- V_Si near the SiO<sub>2</sub>/4H-SiC(11-20) interface, site bonded to 3 C + 1 O, 4H-SiC region, 0.7 Å from interface 1: HISS (remark: one site in one model; the defect moves or rebonds away from this site; includes a wider rearrangement of the stack; the same calculation in HSE06 missed its lab check) transition level above valence band of 4H-SiC (+2/+1) 1.61 eV